Relaxed structures from a DFT study of these cases:
- HfCl4 adsorbed on a full inhibitor layer of hexafluoroacetylacetone (enol) (bound by Hhfac + OH* → C5HO2F6* + H2O; 2.5 per nm²) on amorphous HfO2 with 6.7 OH per nm²
- the reaction O-H* + HfCl4 → O-HfCl3* + HCl at a full inhibitor layer of hexafluoroacetylacetone (enol) (bound by Hhfac + OH* → C5HO2F6* + H2O; 2.5 per nm²) on amorphous HfO2 with 6.7 OH per nm²
- the reaction HfCl4 → HfCl3* + Cl* at a full inhibitor layer of hexafluoroacetylacetone (enol) (bound by Hhfac + OH* → C5HO2F6* + H2O; 2.5 per nm²) on amorphous HfO2 with 6.7 OH per nm²
- the reaction [C5HF6O2]* + HfCl4 → Cl* + [C5HF6O2]HfCl3* at a full inhibitor layer of hexafluoroacetylacetone (enol) (bound by Hhfac + OH* → C5HO2F6* + H2O; 2.5 per nm²) on amorphous HfO2 with 6.7 OH per nm²
- HfCl4 adsorbed on a full inhibitor layer of hexafluoroacetylacetone (enol) (bound by Hhfac + OH* → C5HO2F6* + H2O; 2.5 per nm²), less one molecule per cell, on amorphous HfO2 with 6.7 OH per nm²
- the reaction HfCl4 → HfCl3* + Cl* at a full inhibitor layer of hexafluoroacetylacetone (enol) (bound by Hhfac + OH* → C5HO2F6* + H2O; 2.5 per nm²), less one molecule per cell, on amorphous HfO2 with 6.7 OH per nm²
- the reaction O-H* + HfCl4 → O-HfCl3* + HCl at a full inhibitor layer of hexafluoroacetylacetone (enol) (bound by Hhfac + OH* → C5HO2F6* + H2O; 2.5 per nm²), less one molecule per cell, on amorphous HfO2 with 6.7 OH per nm²
- the reaction [C5HF6O2]* + HfCl4 → Cl* + [C5HF6O2]HfCl3* at a full inhibitor layer of hexafluoroacetylacetone (enol) (bound by Hhfac + OH* → C5HO2F6* + H2O; 2.5 per nm²), less one molecule per cell, on amorphous HfO2 with 6.7 OH per nm²

They can include metastable forms and reference structures, such as a clean host or a free molecule. Learned potentials proposed many of the starting structures, and made any amorphous part.

A slab (C10Cl4F12H14Hf29O65), relaxed in r2SCAN+rVV10 with the first 49 atoms held:
134
Lattice="11.0452 0 0 -0.3012 10.8186 0 0 0 30" pbc="T T F"
H 3.936 6.808 6
O 4.147 7.473 6.655
H 0.503 1.544 7.021
H 2.618 3.776 7.005
O 1.034 0.885 7.479
O 1.971 3.436 7.627
H 6.892 8.544 7.691
O 1.544 9.102 7.87
O 9.528 8.735 8.066
Hf 3.057 7.979 8.209
H 4.377 10.627 8.22
O 2.018 6.307 8.3
O 4.565 9.685 8.312
O 6.901 8.257 8.61
Hf -0.088 9.996 8.559
O 10.165 4.413 8.75
Hf 2.333 1.742 8.914
O 4.261 1.958 8.916
Hf 1.026 4.792 8.981
H 6.879 6.044 8.958
O 9.872 0.572 9.287
O 6.962 5.309 9.578
O 7.571 2.533 9.751
Hf 8.725 8.243 9.782
O 1.72 0.124 9.932
Hf 5.617 9.168 10.042
O 1.548 3.061 10.13
Hf 8.717 4.309 10.109
O 3.958 7.954 10.117
Hf 5.618 2.347 10.356
O 9.403 6.454 10.389
O 10.53 9.066 10.431
O 5.564 0.263 10.567
Hf 8.797 1.012 10.78
O 7.66 9.826 10.836
O 0.983 5.385 10.872
O 5.046 4.194 10.951
O 6.887 7.56 10.973
O 9.74 2.813 11.216
Hf 6.206 5.764 11.69
O 1.466 8.172 11.661
Hf 0.733 10.249 11.7
Hf -0.152 6.857 11.828
Hf 0.517 3.438 11.92
O 7.726 4.499 11.956
O 4.279 2.079 12.061
O 6.846 1.814 12.203
Hf 3.387 7.977 12.179
O 5.192 9.052 12.168
O 10.009 0.158 12.229
O 1.003 1.498 12.357
O 4.138 6.153 12.395
O 2.795 10.198 12.519
O 10.289 5.035 12.596
Hf 5.291 0.345 12.651
O 9.382 8.095 12.766
Hf 7.349 8.726 12.769
Hf 4.035 3.918 12.853
O 2.043 4.135 13.238
O 6.751 6.868 13.372
Hf 7.394 3.2 13.601
O 5.775 4.414 13.622
O 6.734 10.459 13.619
O 0.456 9.821 13.793
Hf 10.725 1.057 13.973
O 0.327 6.861 13.955
O 8.832 1.825 14.206
O -0.039 3.16 14.226
O 2.915 8.17 14.311
O 4.424 0.345 14.456
Hf 10.268 5.08 14.576
Hf 2.35 10.28 14.59
O 3.771 2.808 14.677
O 8.29 4.764 14.728
Hf 10.037 8.574 14.687
O 7.926 8.532 14.868
O 1.528 1.215 14.998
O 6.455 2.014 15.038
H 4.788 7.538 15.129
Hf 1.901 3.297 15.163
Hf 7.367 6.581 15.244
O 9.515 10.486 15.243
Hf 7.859 0.412 15.365
Hf 1.939 6.749 15.406
O 3.29 5.223 15.57
O 5.378 7.073 15.74
O 9.439 6.754 15.805
O 0.782 5.049 15.876
Hf 4.763 1.604 16.074
O 0.498 8.11 16.26
O 5.837 10.71 16.428
O 3.048 10.582 16.551
O 5.237 3.631 16.876
H 6.202 3.608 16.933
O 6.795 5.69 17.047
O 2.789 2.484 17.073
F 0.245 2.661 17.129
Hf 4.605 5.621 17.059
O 2.919 7.048 17.196
H 5.85 10.365 17.325
H 2.464 10.527 17.314
Cl 8.428 1.625 17.452
H 7.441 5.286 17.645
Hf 10.354 7.249 17.648
F 0.475 0.558 17.678
H 2.677 7.675 17.886
C 0.738 1.814 18.071
C 2.255 1.992 18.135
Cl 8.686 8.808 18.08
O 5.068 1.471 18.285
Cl 9.638 5.131 18.485
O 5.216 7.065 18.62
O 3.606 4.885 18.846
F 0.115 2.032 19.212
C 4.332 1.523 19.278
C 2.918 1.562 19.254
Cl 0.816 7.822 19.429
F 4.651 9.637 19.4
C 4.745 7.343 19.746
F 1.251 4.282 19.968
C 3.307 5.427 19.951
H 2.353 1.325 20.143
C 5.165 8.721 20.263
F 6.484 8.864 20.278
C 3.834 6.594 20.482
F 6.192 0.908 20.634
C 5.066 1.611 20.629
F 5.387 2.902 20.839
C 2.23 4.702 20.771
F 2.752 3.627 21.391
H 3.478 6.957 21.431
F 4.688 9 21.477
F 4.297 1.199 21.644
F 1.698 5.483 21.712

A slab (C10Cl4F12H14Hf29O65), relaxed in r2SCAN+rVV10 with the first 49 atoms held:
134
Lattice="11.0452 0 0 -0.3012 10.8186 0 0 0 30" pbc="T T F"
H 3.936 6.808 6
O 4.147 7.473 6.655
H 0.503 1.544 7.021
H 2.618 3.776 7.005
O 1.034 0.885 7.479
O 1.971 3.436 7.627
H 6.892 8.544 7.691
O 1.544 9.102 7.87
O 9.528 8.735 8.066
Hf 3.057 7.979 8.209
H 4.377 10.627 8.22
O 2.018 6.307 8.3
O 4.565 9.685 8.312
O 6.901 8.257 8.61
Hf -0.088 9.996 8.559
O 10.165 4.413 8.75
Hf 2.333 1.742 8.914
O 4.261 1.958 8.916
Hf 1.026 4.792 8.981
H 6.879 6.044 8.958
O 9.872 0.572 9.287
O 6.962 5.309 9.578
O 7.571 2.533 9.751
Hf 8.725 8.243 9.782
O 1.72 0.124 9.932
Hf 5.617 9.168 10.042
O 1.548 3.061 10.13
Hf 8.717 4.309 10.109
O 3.958 7.954 10.117
Hf 5.618 2.347 10.356
O 9.403 6.454 10.389
O 10.53 9.066 10.431
O 5.564 0.263 10.567
Hf 8.797 1.012 10.78
O 7.66 9.826 10.836
O 0.983 5.385 10.872
O 5.046 4.194 10.951
O 6.887 7.56 10.973
O 9.74 2.813 11.216
Hf 6.206 5.764 11.69
O 1.466 8.172 11.661
Hf 0.733 10.249 11.7
Hf -0.152 6.857 11.828
Hf 0.517 3.438 11.92
O 7.726 4.499 11.956
O 4.279 2.079 12.061
O 6.846 1.814 12.203
Hf 3.387 7.977 12.179
O 5.192 9.052 12.168
O 9.93 0.176 12.26
O 0.986 1.49 12.345
O 4.173 6.141 12.388
O 10.305 5.064 12.614
O 2.785 10.183 12.56
Hf 5.178 0.321 12.663
Hf 7.407 8.699 12.734
Hf 4.066 3.933 12.827
O 9.416 8.105 12.783
O 2.093 4.059 13.201
O 6.841 6.85 13.384
O 6.688 10.441 13.514
Hf 7.407 3.182 13.618
O 5.791 4.382 13.639
O 0.397 9.909 13.695
Hf 10.698 1.053 13.969
O 0.431 6.898 13.968
O -0.076 3.133 14.153
O 8.796 1.76 14.314
O 2.987 8.135 14.3
O 4.393 0.235 14.549
Hf 10.319 5.152 14.583
Hf 2.219 10.12 14.698
O 3.815 2.904 14.824
O 8.334 4.722 14.755
Hf 10.127 8.627 14.752
H 4.917 8.021 14.915
O 7.961 8.726 14.873
O 1.492 1.166 15.048
O 6.439 1.893 15
Hf 1.845 3.186 15.082
Hf 7.832 0.177 15.176
Hf 7.48 6.618 15.262
O 9.562 10.549 15.378
O 9.503 6.819 15.597
Hf 1.835 6.946 15.568
O 5.559 7.843 15.626
O 0.986 4.982 15.678
O 3.502 5.862 15.949
O 0.917 8.753 15.855
Hf 4.78 1.547 16.074
O 6.405 0.092 16.691
O 3.056 10.626 16.668
H 6.113 4.188 16.817
O 6.535 5.722 16.78
O 2.536 2.671 17.112
F -0.065 2.828 17.068
O 5.635 3.359 17.122
Hf 4.818 6.648 17.082
H 3.273 9.023 17.247
H 5.908 10.108 17.19
H 2.401 10.757 17.369
O 3.189 8.063 17.498
H 5.774 3.298 18.072
Cl 0.684 6.543 18.075
C 1.977 2.478 18.234
F 8.579 7.549 18.169
C 0.448 2.649 18.313
F 8.358 9.697 18.337
O 4.689 1.456 18.396
O 5.953 8.174 18.358
F 10.918 1.555 18.815
C 8.191 8.529 18.993
F 0.091 3.686 19.063
Cl 3.963 5.67 19.289
C 6.697 8.361 19.346
C 3.965 1.706 19.382
C 2.623 2.103 19.393
Hf 2.304 7.726 19.439
Cl 1.24 9.822 19.397
F 8.992 8.53 20.055
H 2.073 2.081 20.322
O 3.983 8.53 20.331
C 4.69 1.6 20.734
C 6.321 8.484 20.687
F 5.49 0.526 20.777
F 5.469 2.691 20.872
C 4.998 8.56 21.083
Cl 1.434 6.814 21.424
H 7.089 8.603 21.435
F 3.862 1.545 21.776
C 4.682 8.701 22.582
F 3.606 9.46 22.768
F 4.439 7.484 23.089
F 5.703 9.238 23.261

A slab (C10Cl4F12H14Hf29O65), relaxed in r2SCAN+rVV10 with the first 49 atoms held:
134
Lattice="11.0452 0 0 -0.3012 10.8186 0 0 0 30" pbc="T T F"
H 3.936 6.808 6
O 4.147 7.473 6.655
H 0.503 1.544 7.021
H 2.618 3.776 7.005
O 1.034 0.885 7.479
O 1.971 3.436 7.627
H 6.892 8.544 7.691
O 1.544 9.102 7.87
O 9.528 8.735 8.066
Hf 3.057 7.979 8.209
H 4.377 10.627 8.22
O 2.018 6.307 8.3
O 4.565 9.685 8.312
O 6.901 8.257 8.61
Hf -0.088 9.996 8.559
O 10.165 4.413 8.75
Hf 2.333 1.742 8.914
O 4.261 1.958 8.916
Hf 1.026 4.792 8.981
H 6.879 6.044 8.958
O 9.872 0.572 9.287
O 6.962 5.309 9.578
O 7.571 2.533 9.751
Hf 8.725 8.243 9.782
O 1.72 0.124 9.932
Hf 5.617 9.168 10.042
O 1.548 3.061 10.13
Hf 8.717 4.309 10.109
O 3.958 7.954 10.117
Hf 5.618 2.347 10.356
O 9.403 6.454 10.389
O 10.53 9.066 10.431
O 5.564 0.263 10.567
Hf 8.797 1.012 10.78
O 7.66 9.826 10.836
O 0.983 5.385 10.872
O 5.046 4.194 10.951
O 6.887 7.56 10.973
O 9.74 2.813 11.216
Hf 6.206 5.764 11.69
O 1.466 8.172 11.661
Hf 0.733 10.249 11.7
Hf -0.152 6.857 11.828
Hf 0.517 3.438 11.92
O 7.726 4.499 11.956
O 4.279 2.079 12.061
O 6.846 1.814 12.203
Hf 3.387 7.977 12.179
O 5.192 9.052 12.168
O 9.93 0.179 12.259
O 0.978 1.49 12.336
O 4.17 6.129 12.381
O 10.311 5.062 12.617
O 2.783 10.175 12.557
Hf 5.201 0.322 12.657
Hf 7.407 8.691 12.739
Hf 4.063 3.942 12.811
O 9.406 8.101 12.775
O 2.101 4.025 13.219
O 6.824 6.84 13.391
O 6.701 10.441 13.507
Hf 7.419 3.177 13.616
O 5.775 4.347 13.649
O 0.393 9.904 13.691
Hf 10.708 1.05 13.969
O 0.407 6.922 13.966
O -0.082 3.133 14.173
O 8.804 1.753 14.305
O 2.997 8.118 14.292
O 4.404 0.228 14.527
Hf 10.309 5.168 14.588
Hf 2.222 10.12 14.685
O 8.322 4.722 14.75
Hf 10.123 8.618 14.754
H 4.914 7.997 14.946
O 7.952 8.725 14.863
O 1.532 1.155 15.012
O 6.452 1.874 14.969
O 3.791 2.914 15.003
Hf 1.816 3.193 15.125
Hf 7.844 0.172 15.175
Hf 7.46 6.599 15.274
O 9.567 10.547 15.378
O 0.981 5.036 15.648
O 9.479 6.82 15.619
Hf 1.849 6.956 15.578
O 5.557 7.826 15.657
O 0.915 8.756 15.85
O 3.495 5.831 15.974
Hf 4.817 1.509 16.055
O 6.426 0.054 16.725
O 3.117 10.582 16.651
O 6.51 5.659 16.769
H 6.351 3.956 16.912
O 1.235 2.816 17.126
Hf 4.82 6.604 17.107
H 5.89 9.998 17.065
H 3.28 9.013 17.17
O 6.037 3.076 17.252
H 2.467 10.764 17.347
O 3.164 8.054 17.434
F 9.93 3.781 17.781
O 3.737 2.061 17.907
F 8.511 8.817 17.888
Cl 0.683 6.529 18.121
H 5.824 3.224 18.18
C 1.016 2.894 18.352
O 5.954 8.116 18.358
C 10.585 3.105 18.735
F 9.989 1.903 18.856
C 3.249 2.276 19.045
F 8.484 6.93 18.96
C 8.197 8.233 19.064
Cl 1.203 9.97 19.222
C 6.686 8.399 19.332
C 1.964 2.705 19.356
Cl 3.94 5.782 19.354
Hf 2.272 7.869 19.383
F 10.446 3.756 19.89
F 8.967 8.765 20.01
F 4.739 0.765 20.081
F 5.277 2.862 20.102
C 4.23 2.003 20.195
O 3.95 8.734 20.195
H 1.679 2.826 20.389
C 6.277 8.826 20.6
C 4.942 8.96 20.941
H 7.026 9.069 21.337
F 3.704 2.136 21.404
Cl 1.451 7.083 21.442
C 4.588 9.388 22.377
F 3.427 10.035 22.409
F 5.532 10.18 22.902
F 4.487 8.294 23.147

A slab (C10F12H14Hf28O65), relaxed in r2SCAN+rVV10 with the first 49 atoms held:
129
Lattice="11.0452 0 0 -0.3012 10.8186 0 0 0 30" pbc="T T F"
H 3.936 6.808 6
O 4.147 7.473 6.655
H 0.503 1.544 7.021
H 2.618 3.776 7.005
O 1.034 0.885 7.479
O 1.971 3.436 7.627
H 6.892 8.544 7.691
O 1.544 9.102 7.87
O 9.528 8.735 8.066
Hf 3.057 7.979 8.209
H 4.377 10.627 8.22
O 2.018 6.307 8.3
O 4.565 9.685 8.312
O 6.901 8.257 8.61
Hf -0.088 9.996 8.559
O 10.165 4.413 8.75
Hf 2.333 1.742 8.914
O 4.261 1.958 8.916
Hf 1.026 4.792 8.981
H 6.879 6.044 8.958
O 9.872 0.572 9.287
O 6.962 5.309 9.578
O 7.571 2.533 9.751
Hf 8.725 8.243 9.782
O 1.72 0.124 9.932
Hf 5.617 9.168 10.042
O 1.548 3.061 10.13
Hf 8.717 4.309 10.109
O 3.958 7.954 10.117
Hf 5.618 2.347 10.356
O 9.403 6.454 10.389
O 10.53 9.066 10.431
O 5.564 0.263 10.567
Hf 8.797 1.012 10.78
O 7.66 9.826 10.836
O 0.983 5.385 10.872
O 5.046 4.194 10.951
O 6.887 7.56 10.973
O 9.74 2.813 11.216
Hf 6.206 5.764 11.69
O 1.466 8.172 11.661
Hf 0.733 10.249 11.7
Hf -0.152 6.857 11.828
Hf 0.517 3.438 11.92
O 7.726 4.499 11.956
O 4.279 2.079 12.061
O 6.846 1.814 12.203
Hf 3.387 7.977 12.179
O 5.192 9.052 12.168
O 9.959 0.183 12.256
O 0.993 1.5 12.355
O 4.174 6.137 12.371
Hf 5.158 0.312 12.639
O 10.306 5.046 12.61
O 2.785 10.187 12.56
Hf 7.389 8.696 12.741
O 9.402 8.111 12.796
Hf 4.068 3.941 12.851
O 2.081 4.071 13.211
O 6.808 6.854 13.401
O 6.692 10.459 13.496
Hf 7.423 3.175 13.61
O 5.801 4.364 13.655
O 0.414 9.914 13.718
O 0.394 6.878 13.925
Hf 10.74 1.067 13.985
O -0.042 3.153 14.214
O 8.825 1.763 14.283
O 3.032 8.127 14.261
O 4.431 0.185 14.536
Hf 10.305 5.146 14.592
O 8.344 4.722 14.727
Hf 2.231 10.114 14.729
O 3.824 2.788 14.762
Hf 10.121 8.616 14.756
O 7.909 8.727 14.891
O 1.528 1.208 15.062
O 6.505 1.93 15.114
Hf 1.897 3.271 15.108
Hf 7.85 0.175 15.154
H 4.922 8.03 15.245
Hf 7.469 6.592 15.276
O 3.431 5.38 15.385
Hf 1.894 6.878 15.408
O 9.572 10.535 15.381
O 9.486 6.828 15.625
O 0.899 5.025 15.811
O 0.925 8.648 15.839
O 5.494 7.529 15.85
Hf 4.781 1.5 16.033
O 3.088 10.618 16.619
O 6.105 10.774 16.621
O 6.625 5.555 16.747
Hf 4.616 5.928 16.809
H 6.172 4.197 16.881
H 5.809 9.918 16.95
O 5.316 3.597 17.082
F 0 2.692 17.242
O 2.661 2.688 17.163
O 2.978 7.195 17.154
H 2.561 10.503 17.416
H 5.352 3.426 18.035
H 2.779 7.536 18.055
C 2.107 2.341 18.25
O 4.844 1.379 18.309
C 0.653 2.804 18.422
F 0.617 4.089 18.789
O 4.441 5.742 18.883
C 4.05 1.271 19.262
C 2.697 1.648 19.296
F -0.018 2.09 19.324
O 2.517 7.909 19.638
F 5.516 3.642 20.125
C 4.619 5.825 20.145
H 2.116 1.443 20.181
F 6.916 5.292 20.203
F 4.358 10.081 20.309
C 4.653 0.597 20.512
C 5.719 4.885 20.642
F 5.91 0.981 20.712
C 2.973 7.592 20.729
C 3.981 6.629 21.049
F 3.95 0.842 21.621
F 1.645 9.369 21.61
F 5.775 4.758 21.966
C 2.368 8.31 21.965
H 4.263 6.533 22.086
F 1.567 7.459 22.634
F 3.322 8.72 22.818
